First-principles data

Within CHGNet 0.3.0+D3(BJ) (machine-learned potential), monoclinic C10H2I2O2S2 [P2_1/c] (under 1.5 GPa) (remark: doubtful: it relaxed to a cell whose proportions differ from the given one's by over 8%) is found to have a lowest ω_opt(Γ) (< 0 if imaginary) of -26.95 1/cm.
tetragonal KLaZrSnO6 [I-4] (under biaxial strain of -1% in the (110) plane) was studied in HSE06@PBE, where its calculated minimum direct band gap equals 6.156 eV.